Relaxed structures from a DFT study of a Ga vacancy near the interface of SiO2 on the polar faces of Al0.25Ga0.75N

They can include metastable forms and reference structures, such as a clean host or a free molecule. Learned potentials proposed many of the starting structures, and made any amorphous part.

A periodic cell (Al40Ga117H12N150O146Si66, charge -2, net moment 1 μB), relaxed in HSE06:
531
Lattice="11.0371 11.4701 0 -11.9201 11.4701 0 0.8757 -0.6175 24.9292" pbc="T T T"
N 2.293 8.837 0.44
N -2.987 7.178 0.501
N -9.18 8.837 0.454
N -3.425 18.652 0.477
N -6.859 11.061 0.603
N 4.621 11.065 0.572
N -2.078 4.155 0.692
N 3.291 5.713 0.71
N 0.163 6.444 0.716
N -6.059 7.93 0.701
N 5.42 7.932 0.673
N -2.519 15.624 0.68
N -5.682 16.357 0.728
N 2.851 17.182 0.728
N -0.28 17.911 0.709
N 7.782 10.325 0.825
N 5.796 16.359 0.754
N -1.163 21.037 0.83
N -1.11 1.135 0.925
N 1.032 3.391 0.858
N -0.724 9.563 0.854
N -3.699 10.32 0.857
N -10.042 11.883 0.874
N 1.438 11.879 0.872
N -1.552 12.603 0.941
N -4.699 13.372 0.878
N 6.781 13.375 0.864
N 0.589 14.86 0.861
N -7.789 14.164 0.961
N 3.689 14.16 0.959
Ga -1.182 7.71 1.247
Ga -7.389 9.298 1.231
Ga 4.093 9.302 1.215
Ga -3.897 16.878 1.24
Ga -1.626 19.189 1.225
Ga -3.452 5.402 1.263
Ga 1.927 7.032 1.28
Ga -4.261 8.509 1.322
Ga 7.211 8.521 1.308
Al -10.431 10.064 1.292
Al 1.055 10.059 1.297
Ga -8.181 12.32 1.329
Ga 3.306 12.311 1.326
Ga -0.772 16.167 1.349
Ga 1.477 18.5 1.278
Ga 2.786 3.977 1.437
Ga -0.326 4.696 1.352
Al 5.018 6.171 1.368
Al -1.993 10.853 1.447
Al 9.481 10.853 1.436
Ga -5.13 11.556 1.367
Ga 6.348 11.553 1.355
Ga -2.913 13.866 1.417
Ga 8.565 13.857 1.42
Ga 2.344 15.437 1.438
Al 4.575 17.638 1.387
Al 0.585 1.654 1.47
Al 0.15 13.12 1.47
Ga -6.015 14.645 1.507
Ga 5.466 14.632 1.513
N -3.448 5.448 3.245
N 5.004 6.196 3.244
N -1.208 7.719 3.219
N 7.149 8.486 3.237
N -7.374 9.227 3.226
N 4.093 9.24 3.181
N 1.098 9.981 3.207
N -3.893 16.914 3.218
N -1.644 19.195 3.192
N 0.663 21.453 3.202
N 0.623 1.645 3.325
N -0.314 4.691 3.291
N 1.973 7.014 3.258
N -4.323 8.483 3.264
N -2.04 10.795 3.315
N 9.45 10.792 3.288
N -5.15 11.558 3.311
N 6.315 11.56 3.278
N -8.196 12.326 3.293
N 3.277 12.327 3.288
N 0.179 13.115 3.328
N -0.759 16.164 3.29
N 4.56 17.689 3.283
N 1.528 18.484 3.258
N 2.804 4.001 3.363
N -2.952 13.878 3.355
N 8.525 13.87 3.354
N -6.014 14.675 3.414
N 5.462 14.676 3.417
N 2.36 15.47 3.367
Ga -3.432 18.711 3.837
Ga -2.092 4.201 3.932
Al 3.275 5.757 3.929
Ga 0.17 6.481 3.884
Ga -2.967 7.218 3.9
Al -6.059 7.987 3.871
Al 5.405 7.982 3.888
Al 2.399 8.759 3.901
Ga -0.697 9.5 3.868
Ga -3.823 10.274 3.922
Ga -6.911 11.022 3.925
Ga 4.575 11.009 3.92
Ga -9.978 11.8 3.881
Ga 1.508 11.795 3.884
Ga -1.602 12.596 3.932
Ga 9.872 12.577 3.943
Ga -2.543 15.69 3.93
Al 5.874 16.441 3.927
Al -5.61 16.455 3.919
Al 2.815 17.219 3.914
Ga -0.288 17.959 3.877
Al 1.937 20.23 3.888
Ga -1.152 20.977 3.86
Ga 1.028 3.437 3.952
Ga 7.647 10.271 3.974
Ga -4.717 13.348 3.975
Ga 6.759 13.321 3.984
Ga -7.804 14.133 3.952
Ga 3.678 14.121 3.954
Ga 0.581 14.91 3.95
N 5.221 7.966 5.677
N -3.198 18.518 5.74
N 3.207 5.726 5.82
N -2.964 7.246 5.849
N -6.069 8.029 5.78
N 2.361 8.755 5.818
N -0.726 9.516 5.81
N 7.666 10.476 5.813
N -9.979 11.813 5.824
N 1.484 11.817 5.825
N -5.606 16.436 5.813
N 5.874 16.454 5.819
N 2.791 17.227 5.815
N -0.241 17.921 5.848
N 1.962 20.21 5.813
N -1.138 20.992 5.805
N 0.991 3.447 5.878
N -2.045 4.217 5.873
N 0.176 6.452 5.853
N -3.866 10.309 5.875
N -6.885 11.007 5.887
N 4.585 11.014 5.875
N -1.611 12.582 5.864
N 9.901 12.606 5.866
N -4.739 13.309 5.907
N 6.723 13.34 5.91
N -7.813 14.115 5.888
N 3.658 14.123 5.89
N 0.543 14.919 5.878
N -2.487 15.677 5.874
Al -0.302 4.694 6.449
Al 1.936 6.985 6.415
Al 4.182 9.226 6.429
Al -7.341 9.254 6.449
Ga 1.044 10.03 6.445
Ga -2.058 10.781 6.446
Ga 9.381 10.781 6.429
Ga 8.527 13.851 6.445
Al 1.49 18.453 6.423
Ga 0.607 21.51 6.448
Ga 0.612 1.631 6.466
Ga 2.772 3.963 6.457
Ga -3.405 5.459 6.514
Ga 5.025 6.312 6.486
Ga -1.18 7.742 6.453
Ga -4.309 8.506 6.495
Al 6.344 11.527 6.464
Al -5.162 11.559 6.483
Ga -8.225 12.314 6.476
Ga 3.261 12.3 6.473
Ga 0.167 13.095 6.465
Ga -2.948 13.865 6.457
Ga -6.038 14.667 6.49
Ga 5.445 14.662 6.49
Ga 2.331 15.428 6.455
Al -0.748 16.172 6.452
Ga -3.884 16.908 6.547
Ga 4.566 17.72 6.503
Ga -1.583 19.244 6.476
N -0.307 4.663 8.335
N 1.918 6.956 8.328
N -0.744 16.135 8.336
N 1.488 18.43 8.329
N 0.641 1.581 8.41
N 2.798 3.908 8.395
N -1.216 7.767 8.4
N -7.305 9.228 8.363
N 4.164 9.226 8.358
N 1.046 10.091 8.412
N -2.053 10.767 8.382
N 9.429 10.77 8.373
N -5.168 11.576 8.378
N 6.304 11.58 8.369
N -8.253 12.352 8.434
N 3.218 12.353 8.435
N 0.194 13.05 8.408
N -2.951 13.851 8.375
N 8.525 13.856 8.368
N -6.064 14.694 8.447
N 5.411 14.702 8.446
N 2.362 15.39 8.391
N -1.645 19.23 8.402
N 0.619 21.561 8.419
N -3.453 5.443 8.467
N 5.044 6.229 8.496
N -4.353 8.48 8.46
N -3.892 16.896 8.48
N 4.614 17.717 8.497
N 7.12 8.446 8.694
Ga 0.109 6.459 8.922
Ga 2.383 8.764 8.888
Ga 7.625 10.219 8.933
Ga 9.851 12.562 8.949
Al -7.812 14.148 8.939
Al 3.669 14.142 8.933
Ga -0.334 17.931 8.937
Ga 1.935 20.23 8.907
Ga 1.023 3.388 9.03
Ga -2.074 4.157 9.01
Ga 3.278 5.678 9.015
Ga -3.831 10.281 8.995
Ga -6.923 11.037 9.017
Ga 4.567 11.019 8.997
Al -9.979 11.844 9.017
Al 1.498 11.832 9.016
Ga -1.621 12.571 8.964
Ga -4.722 13.383 9.019
Ga 6.756 13.36 9.006
Ga 0.583 14.861 9.026
Ga -2.515 15.636 9.018
Ga 2.832 17.152 9.029
Ga -1.179 21.005 9.037
Ga -2.974 7.234 9.098
Al -6.062 8.006 9.15
Al 5.434 8 9.134
Ga -0.712 9.532 9.059
Al -5.615 16.431 9.139
Al 5.872 16.416 9.135
Ga -3.442 18.723 9.107
N 0.142 6.484 10.849
N 2.341 8.688 10.831
N -7.842 14.186 10.781
N 3.636 14.185 10.778
N -2.055 4.107 10.926
N -3.797 10.289 10.913
N 7.683 10.323 10.902
N -1.63 12.583 10.869
N 9.854 12.596 10.857
N -2.489 15.566 10.929
N -0.282 17.948 10.858
N 1.906 20.166 10.855
N 0.982 3.31 10.978
N 3.191 5.712 11.012
N -2.954 7.238 11.04
N -6.954 11.016 11.005
N 4.518 11.009 11.004
N 1.52 11.843 10.968
N -9.949 11.856 10.975
N -4.671 13.381 10.969
N 6.805 13.386 10.959
N 0.548 14.774 10.972
N 2.76 17.193 11.017
N -1.13 21.042 11.037
Al 1.87 6.949 11.128
N -6.14 8.077 11.14
N -0.67 9.571 11.059
N -5.613 16.398 11.108
N 5.865 16.401 11.098
N -3.355 18.683 11.081
N 5.302 8.064 11.18
Al 1.43 18.423 11.166
Ga 3.329 12.436 11.403
Ga -8.139 12.452 11.448
Ga 0.674 21.518 11.443
Al 0.53 1.544 11.541
Ga -0.29 4.673 11.51
Ga 1.158 10.034 11.527
Ga -2.056 10.827 11.517
Ga 9.404 10.838 11.48
Ga -5.138 11.584 11.512
Ga 6.345 11.579 11.506
Al 0.099 13.008 11.534
Al -2.905 13.837 11.545
Al 8.569 13.834 11.534
Ga -0.727 16.138 11.508
Ga 2.738 3.892 11.645
Ga 7.21 8.546 11.597
Al 3.93 9.315 11.648
Ga 5.378 14.543 11.576
Ga -6.105 14.555 11.577
Ga 2.302 15.353 11.646
Ga -3.325 5.402 11.661
Ga -1.154 7.731 11.722
Ga -4.266 8.539 11.677
Al -7.539 9.33 11.677
Ga -3.761 16.874 11.675
Ga -1.592 19.201 11.744
Ga 4.962 6.224 11.804
Ga 4.53 17.686 11.796
O -6.817 13.484 13.043
O -8.643 9.662 13.15
O 2.673 9.688 13.107
O 4.687 13.518 13.053
O 0.225 0.955 13.158
H 2.786 3.766 13.17
O -0.11 5.154 13.248
H -0.95 7.85 13.242
O -0.197 12.436 13.159
O -2.605 13.604 13.239
O 8.868 13.611 13.228
H 2.352 15.251 13.171
H -1.267 19.343 13.244
O -4.987 11.39 13.282
O 6.479 11.401 13.284
O -0.544 16.59 13.251
O -2.795 5.269 13.385
O -3.943 8.921 13.445
O 7.53 8.92 13.393
O -3.232 16.661 13.396
O 4.962 6.023 13.638
O 4.538 17.551 13.63
O -2.383 11.044 13.697
O 9.07 11.049 13.74
Si 9.844 12.549 13.933
Si -1.612 12.555 13.932
Si -3.962 10.417 14.017
Si 7.492 10.397 14
Si -1.403 5.248 14.185
Si -1.838 16.677 14.187
Si -6.695 13.744 14.648
O 3.316 7.713 14.712
Si -8.4 9.244 14.729
Si 2.996 9.282 14.688
Si 4.805 13.755 14.655
O -5.515 14.872 14.814
O 5.947 14.921 14.829
O 2.831 19.127 14.78
O 4.338 10.117 14.936
Si 4.153 6.35 14.984
O -7.009 9.974 15.03
Si 3.724 17.795 14.995
O -1.301 4.018 15.227
O -1.391 6.558 15.181
O 3.317 14.137 15.177
O -8.163 14.193 15.163
O -1.724 15.463 15.245
O 2.597 16.646 15.242
O -1.829 18.001 15.161
O 2.998 5.234 15.267
O -0.847 1.468 15.466
O 6.913 10.432 15.531
O -1.279 12.913 15.473
O -4.487 10.515 15.555
O -6.308 12.472 15.555
O 5.244 12.507 15.573
O 1.173 3.226 15.676
O 0.744 14.664 15.702
Si 2.701 3.746 15.825
O 1.845 9.537 15.804
O -9.564 9.574 15.816
Si 5.392 10.928 15.846
Si 2.277 15.177 15.832
O -3.708 5.576 15.943
Si -6.035 10.922 15.886
O -4.153 17.038 15.923
Si -0.394 2.949 15.991
Si -0.825 14.394 16.011
Si -4.774 15.522 16.1
Si 6.709 15.531 16.119
O 5.076 6.539 16.348
Si -2.518 6.661 16.313
Si -2.957 18.122 16.289
O -6.388 6.508 16.356
O 8.661 8.249 16.525
O -2.846 8.253 16.561
O -0.982 21.123 16.643
O -0.582 9.664 16.683
O -3.751 14.461 16.765
O 7.738 14.463 16.754
Si 0.549 20.872 17.149
Si 0.955 9.393 17.162
O -5.957 15.71 17.195
O 5.545 15.699 17.238
Si 9.49 9.384 17.344
O 2.975 3.779 17.398
Si -2.024 9.386 17.391
O -6.45 10.608 17.405
O 4.931 10.582 17.352
O 2.557 15.247 17.401
O -0.816 3.043 17.567
O 8.617 10.727 17.627
O -1.262 14.487 17.581
Si 5.613 5.74 17.683
O -2.899 10.723 17.695
Si 5.183 17.202 17.707
O -2.432 17.639 17.744
O -1.984 6.176 17.764
O 1.066 7.941 17.923
O 0.657 19.416 17.908
Si -2.363 2.951 18.083
Si -2.813 14.419 18.093
O -10.032 10.545 18.227
O 1.442 10.539 18.222
O -4.531 6.262 18.535
O 6.94 6.26 18.512
O 4.403 5.622 18.738
Si 3.138 4.606 18.751
Si 2.703 16.076 18.754
O 3.967 17.093 18.755
O -2.021 20.379 18.841
Si -3.015 5.763 18.944
O -1.608 8.902 18.883
Si 4.957 11.019 18.904
O 8.486 13.042 18.88
O -3.002 13.052 18.911
Si -3.463 17.238 18.927
O 1.84 5.547 18.97
Si -6.502 11.035 18.956
Si -3.431 11.512 19.03
Si 8.052 11.499 18.959
O 1.403 17.016 18.959
O -2.846 4.152 19.076
O -7.417 12.368 19.122
O 4.062 12.362 19.112
O -3.292 15.628 19.075
O 6.48 11.417 19.182
Si 1.394 7.069 19.277
O -4.996 11.441 19.304
Si 0.96 18.54 19.265
Si 1.264 11.093 19.747
O 3.392 3.431 19.817
O -7.013 9.739 19.807
O 4.474 9.732 19.788
Si -10.222 11.095 19.752
O 2.949 14.899 19.819
O 2.116 1.171 19.965
O 2.628 7.817 19.997
O 1.675 12.642 19.952
O 2.19 19.28 20.003
Si -8.326 13.325 20.083
Si 3.156 13.321 20.074
Si -1.498 9.833 20.212
Si 9.976 9.836 20.176
O -0.263 10.859 20.177
O 11.202 10.875 20.166
O -2.54 6.482 20.304
O 0.123 6.884 20.287
O -2.782 10.786 20.325
O 8.674 10.767 20.263
O -2.987 17.965 20.28
O -0.32 18.357 20.264
Si -8.197 9.103 20.72
Si 3.291 9.105 20.713
O -9.331 10.251 20.796
O 2.168 10.263 20.789
Si -1.265 7.118 21.077
Si -1.709 18.593 21.054
O -1.393 8.71 21.345
O -1.839 20.186 21.311
O -7.572 13.359 21.503
O 3.909 13.36 21.494
O -6.139 11.211 22.117
O 5.343 11.216 22.101
O -7.836 8.651 22.24
O 3.64 8.653 22.236
O -1.372 6.463 22.583
Si -6.674 12.631 22.608
Si 4.804 12.631 22.6
O -1.811 17.935 22.559
O 6.154 8.635 23.149
O 5.356 4.196 23.22
O 1.559 7.316 23.248
O -5.33 8.637 23.181
O 4.922 15.678 23.234
O 0 4.294 23.297
O 2.763 4.712 23.332
O -0.439 15.757 23.285
O 2.326 16.177 23.347
O 1.128 18.781 23.254
O -1.258 1.931 23.373
O -2.696 4.104 23.395
O -4.075 6.263 23.41
O -5.479 13.413 23.371
O -1.699 13.39 23.375
O 5.995 13.418 23.368
O -3.136 15.56 23.37
O -4.51 17.733 23.388
O 1.553 0.872 23.507
O 4.688 6.61 23.534
O 8.745 8.34 23.546
Ga 6.026 10.371 23.534
O 1.108 12.344 23.517
O -2.742 8.333 23.578
Si 2.703 8.382 23.557
Ga -5.46 10.374 23.553
O -1.144 10.351 23.641
O 10.338 10.36 23.611
O -3.716 10.904 23.589
O 7.768 10.908 23.552
O 4.241 18.086 23.559
Si 2.268 19.849 23.562
Ga 1.204 5.575 23.697
Si -2.52 6.749 23.695
O -9.447 9.867 23.673
O 2.02 9.87 23.663
O -7.795 12.139 23.745
O 3.68 12.14 23.734
Ga -4.899 15.191 23.724
Ga 6.58 15.187 23.74
Ga 0.762 17.038 23.692
Si -2.958 18.229 23.673
Si -1.264 3.468 23.808
Si 4.212 5.08 23.844
Si 6.158 7.238 23.835
Si -1.706 14.932 23.794
Ga -0.195 0.599 23.886
Si -5.324 7.237 23.858
Ga -0.636 12.063 23.896
Si 3.772 16.55 23.86
Si -2.613 9.856 24.022
Si 8.869 9.863 23.995
Si -9.199 11.417 24.049
Si 2.281 11.415 24.048
H -0.337 20.521 24.741
H 1.935 2.754 24.764
H 0.099 9.043 24.764
H -3.862 12.724 24.784
H 7.622 12.73 24.771
H 1.493 14.221 24.768
H -6.824 13.582 24.878
H 4.656 13.579 24.876
